Computed values

SiHSiH* on Rh(100) was studied in rev-vdW-DF2 (remark: this method missed its lab check; an adsorbate has partly split), where its reaction energy of formation from gaseous SiH4 and gaseous H2 equals -5.07 eV.